With HSE06, we obtain for CeNbO4 (space group I41/a) a largest local magnetic moment (spin contribution) of 0.972 Bohr magnetons.

With r²SCAN, we obtain for an arsenic dopant on an oxygen site (As(O)) in NiAs-type barium oxide (substituted fraction x = 1/24) (remark: doubtful: two programs disagree under PBEsol) a largest local magnetic moment (spin contribution) of 0.577 Bohr magnetons.

Calculations on the (10-10) surface of CoPtF6 (space group R-3) (4.3 Å film) with r²SCAN yield a largest local magnetic moment (spin contribution) of 3.042 Bohr magnetons.

With PBEsol, we obtain for the (1 1 1) face of Cu3Au-type MnPd3 (film 8.9 angstroms in thickness) a largest local magnetic moment (spin contribution) of 4.114 Bohr magnetons.

With r2SCAN+rVV10, we obtain for Ag3CuF8 (space group #166) a largest local magnetic moment (spin contribution) of 1.087 Bohr magnetons.

With PBEsol, we obtain for the (11-20) face of SrMnF6 (space group #166) (film 10.7 angstroms in thickness) a largest local magnetic moment (spin contribution) of 2.475 Bohr magnetons.

Calculations on the (10-10) face of Mg2MnPd3 (space group #164) (film 11.4 angstroms in thickness) with HSE06 (remark: not the ground state; doubtful: the result may have an error that comes from the set-up or the analysis) yield a largest local magnetic moment (spin contribution) of 4.535 Bohr magnetons.

With PBEsol, we obtain for a neutral indium vacancy (V(In)) (site 2 of 4) in In4Ga3P6As (space group #8) (supercell size: 42 atoms) a largest local magnetic moment (spin contribution) of 0.190 Bohr magnetons.